Simulation summary

formula, symmetry, case, functional, result
Rb2NaSbCl6, Fm-3m, on the lattice of Rb2CuSbCl6, DFT-r2SCAN, mean distance to the nearest neighbour 2.775 Å; mean distance from the Na site to its 6 nearest neighbours 2.557 Å
SeTe7W4, Pm, +2.25% shear strain between [001] and [010], PBE+D3(BJ), mean distance to the nearest neighbour 2.717 Å; shortest distance from W to its first shell of neighbours 2.631 Å; longest distance from W to its first shell of neighbours 2.878 Å
S3Sb2, -, "isolated sheet, +4.8% uniaxial strain along a shortest lattice vector, other dimensions held", DFT-PBEsol, mean distance to the nearest neighbour 2.691 Å; height between the outermost atoms 6.303 Å; shortest distance from S to its first shell of neighbours 2.642 Å; longest distance from S to its first shell of neighbours 2.888 Å
Ge7Mo4Si, Pm, "+4.5% biaxial strain in the (001) plane, other dimensions held", DFT-r2SCAN, mean distance to the nearest neighbour 2.649 Å; shortest distance from Mo to its first shell of neighbours 2.580 Å; longest distance from Mo to its first shell of neighbours 2.889 Å
TiTaW, Imma, "-3.6% uniaxial strain along [001], other dimensions held", DFT-PBEsol, mean distance to the nearest neighbour 2.690 Å; shortest distance from Ta to its first shell of neighbours 2.955 Å; longest distance from Ta to its first shell of neighbours 3.173 Å
InSbSe2Te, -, isolated sheet, DFT-PBE, mean distance to the nearest neighbour 2.835 Å; height between the outermost atoms 7.048 Å; lattice constant a 4.119 Å; lattice constant b 7.128 Å; mean distance from the In site to its 3 nearest neighbours 2.745 Å
Hf3Zr3N4, Cm, "+2% uniaxial strain along [001], other dimensions held", DFT-PBEsol, mean distance to the nearest neighbour 2.260 Å; shortest distance from Zr to its first shell of neighbours 2.276 Å; longest distance from Zr to its first shell of neighbours 2.329 Å
O6SbTlZr2, Amm2, on the lattice of TlSbTi2O6, DFT-PBEsol, mean distance to the nearest neighbour 2.022 Å; mean distance from the Zr site to its 4 nearest neighbours 1.976 Å
O4SiSn, Cmmm, "+1% biaxial strain in the (001) plane, other dimensions held", DFT-PBEsol, mean distance to the nearest neighbour 1.852 Å; shortest distance from Si to its first shell of neighbours 1.781 Å; longest distance from Si to its first shell of neighbours 1.871 Å
Pt2Se3Te, P2/m, "+2% biaxial strain in the (001) plane, other dimensions held", r2SCAN+D3(BJ), mean distance to the nearest neighbour 2.564 Å; shortest distance from Pt to its first shell of neighbours 2.526 Å; longest distance from Pt to its first shell of neighbours 2.670 Å
K5AgS3, P-62m, "+1.5% biaxial strain in the (0001) plane, other dimensions held", DFT-PBE, mean distance to the nearest neighbour 2.920 Å; shortest distance from S to its first shell of neighbours 2.543 Å; longest distance from S to its first shell of neighbours 2.543 Å
body-centered tetragonal Sn, I4/mmm, "-3.6% uniaxial strain along [100], other dimensions held", DFT-r2SCAN, mean distance to the nearest neighbour 3.248 Å; shortest distance from Sn to its first shell of neighbours 3.248 Å; longest distance from Sn to its first shell of neighbours 3.450 Å
S2W, P42/mnm, on the lattice of SnS2, DFT-PBEsol, mean distance to the nearest neighbour 2.514 Å; mean distance from the W site to its 6 nearest neighbours 2.555 Å
In2AsSb, P3m1, "+3% uniaxial strain along [0001], other dimensions held", DFT-PBE, mean distance to the nearest neighbour 2.759 Å; shortest distance from As to its first shell of neighbours 2.728 Å; longest distance from As to its first shell of neighbours 2.750 Å
Au5Sb, R32, "+1.6% biaxial strain in the (0001) plane, other dimensions held", DFT-PBEsol, mean distance to the nearest neighbour 2.894 Å; shortest distance from Sb to its first shell of neighbours 2.946 Å; longest distance from Sb to its first shell of neighbours 3.042 Å
PtSb3Sc5, P63/mcm, "+3% biaxial strain in the (0001) plane, other dimensions held", DFT-PBE, mean distance to the nearest neighbour 2.923 Å; shortest distance from Sc to its first shell of neighbours 2.771 Å; longest distance from Sc to its first shell of neighbours 3.199 Å
21R-CSi, R3m, "+1.5% uniaxial strain along [0001], other dimensions held", DFT-PBE, mean distance to the nearest neighbour 1.900 Å; shortest distance from C to its first shell of neighbours 1.900 Å; longest distance from C to its first shell of neighbours 1.926 Å
BiSbTe3, -, "isolated sheet, +1% biaxial strain in its plane", DFT-PBEsol, mean distance to the nearest neighbour 3.021 Å; height between the outermost atoms 7.369 Å; shortest distance from Bi to its first shell of neighbours 3.066 Å; longest distance from Bi to its first shell of neighbours 3.207 Å
WMoTe4, P-6m2, "+3% biaxial strain in the (0001) plane, other dimensions held", rev-vdW-DF2, mean distance to the nearest neighbour 2.756 Å; shortest distance from Mo to its first shell of neighbours 2.754 Å; longest distance from Mo to its first shell of neighbours 2.754 Å
NbO4Ti, I-4m2, "+1.6% biaxial strain in the (001) plane, other dimensions held", DFT-PBE, mean distance to the nearest neighbour 2.027 Å; shortest distance from Nb to its first shell of neighbours 2.019 Å; longest distance from Nb to its first shell of neighbours 2.034 Å
As2BrClZr2, -, isolated sheet, DFT-PBEsol, mean distance to the nearest neighbour 2.653 Å; height between the outermost atoms 9.456 Å; lattice constant a 3.726 Å; mean distance from the As site to its 4 nearest neighbours 2.873 Å
CSi3, P-4m2, +1.5% shear strain between [100] and [001], DFT-PBEsol, mean distance to the nearest neighbour 2.046 Å; shortest distance from Si to its first shell of neighbours 1.972 Å; longest distance from Si to its first shell of neighbours 2.280 Å
SnSSe, P-3m1, on the lattice of WSSe, PBE+D3(BJ), mean distance to the nearest neighbour 2.578 Å; mean distance from the Sn site to its 6 nearest neighbours 2.763 Å
Se2Sn, -, isolated sheet, DFT-PBEsol, mean distance to the nearest neighbour 2.707 Å; height between the outermost atoms 3.174 Å; lattice constant a 3.798 Å; mean distance from the Sn site to its 6 nearest neighbours 2.707 Å